First-principles data

| Formula | Space group | System | Functional | Remark | Result |
|---|---|---|---|---|---|
| Cu1 Sn8 Y4 | No. 25 | - | HSE12s | doubtful | density of electronic states g(E) within roughly 0.4 eV on either side of the Fermi level 0.303 states/eV per atom |
| Pd5 Si1 | No. 63 | - | vdW-DF-cx | - | density of electronic states g(E) within roughly 0.4 eV on either side of the Fermi level 0.700 states/eV per atom |
| Al2 Fe5 Si1 | No. 69 | Ge on the Al site, on 1 of 8 sublattice sites | DFT (PBEsol) | - | density of electronic states g(E) within roughly 0.4 eV on either side of the Fermi level 0.807 states/eV per atom; electron spin polarization in an energy window around E$_F$ 1.40 %; net magnetic moment of the simulation cell (spin only) 0.174 Bohr magnetons; maximum local spin moment 2.199 Bohr magnetons |
| Bi1 Ir1 O4 | No. 2 | neutral Ir vacancy, periodic cell with 36 atoms | DFT (PBEsol) | - | density of electronic states g(E) within roughly 0.4 eV on either side of the Fermi level 0.518 states/eV per atom |
| Hf2ZrC2 | R-3m | N substituting for C, 1 in 14 | r²SCAN+SOC | - | density of electronic states g(E) within roughly 0.4 eV on either side of the Fermi level 0.462 states/eV per atom |
| La3Ir2PtSn3 | P31m | Bi substituting for Sn, 1 in 9 | DFT (PBEsol) | - | density of electronic states g(E) within roughly 0.4 eV on either side of the Fermi level 0.438 states/eV per atom |
| Bi1 Ca4 O1 Pt1 | No. 107 | Cl on the O site, on 1 of 5 sublattice sites | HSE03 | - | density of electronic states g(E) within roughly 0.4 eV on either side of the Fermi level 0.295 states/eV per atom |
| Hf2Sn2S5Te3 | Cm | - | TM | - | density of electronic states g(E) within roughly 0.4 eV on either side of the Fermi level 0.191 states/eV per atom |
| F6 Mg1 Mo1 | No. 148 | - | vdW-DF-cx | - | density of electronic states g(E) within roughly 0.4 eV on either side of the Fermi level 0.504 states/eV per atom; electron spin polarization in an energy window around E$_F$ 100 %; maximum local spin moment 1.691 Bohr magnetons |
| Ga3 Mg3 Ni1 Pd2 | No. 189 | - | DFT (LDA) | doubtful | density of electronic states g(E) within roughly 0.4 eV on either side of the Fermi level 0.394 states/eV per atom |
| D022 VAl3 | I4/mmm | Ta substituting for Al (site 2 of 2), 1 in 27 | LAK | - | density of electronic states g(E) within roughly 0.4 eV on either side of the Fermi level 0.312 states/eV per atom |
| Ge1 Pd4 Sn1 Zn2 | No. 123 | Cd on the Zn site (8-fold site), on 1 of 8 sublattice sites | hybrid DFT (HSE06) | - | density of electronic states g(E) within roughly 0.4 eV on either side of the Fermi level 0.315 states/eV per atom |